[HSEsol+SOC] (101) Ba5Mg4Ga surface (P4/mmm), t_film = 8.1 Å (remark: doubtful): density of states N(E) averaged over approximately EF ± 0.2 eV = 0.945 states/eV per atom
[PBEsol] BeCd3O4 (Pmn21): calculated maximum gap around the Fermi energy = 0.414 eV, calculated E_gap (HOMO-LUMO) = 0.414 eV
[HSE06+D3(BJ)] Nb2W2S5Se3 (Pm), arsenic-for-sulfur substitution (As_{S}) (site 2 of 5), substituted fraction x = 1/10: density of states N(E) averaged over approximately EF ± 0.4 eV = 0.353 states/eV per atom
[PBEsol] ScGeTe (P4/nmm): calculated energy band gap = 0.0 eV
[MS1] Cr3Si-type Ti3Pt, iridium-for-titanium substitution (Ir_{Ti}), substituted fraction x = 1/24: density of states N(E) averaged over approximately EF ± 0.4 eV = 1.029 states/eV per atom
[PET-OMAD-S (machine-learned potential)] Mg4HfZr3Cu3AgIn4 (R3m): ΔEf = -0.1 eV/atom
[r2SCAN] La2RhSi3 (P6/mmm), aluminum-for-silicon substitution (Al_{Si}), substituted fraction x = 1/12: ΔE_sub = 0.8 eV
[r2SCAN+SOC] B2 nickel monoaluminide (Pm-3m), chromium-for-nickel substitution (Cr_{Ni}), Cr doping level: 25% (remark: doubtful: the average over energy may be far from the value at the Fermi level itself, and can even change the other way): density of states N(E) averaged over approximately EF ± 0.4 eV = 0.565 states/eV per atom
[PBEsol+DMFT] CoNiCu2 (P2/m): highest long-lived on-site d-electron moment in the paramagnetic (PM) phase = 1.118 Bohr magnetons, largest unscreened (instantaneous) d-shell local moment = 1.658 Bohr magnetons
[optPBE-vdW] (11-20) InAl3P3Sb surface (R3m), t_film = 4.1 Å: valence band maximum below the vacuum level = 5.8 eV
[PBEsol] Mg4La2PdAu (Amm2), platinum-for-gold substitution (Pt_{Au}), substituted fraction x = 1/4: ΔE_sub = -0.7 eV
[MS-B86bl] IrRh2In4, (10-11) film, ca. 8 Å thick, in the ordered crystal's own setting, outermost In sites occupied by Ga: density of states N(E) averaged over approximately EF ± 0.2 eV = 0.501 states/eV per atom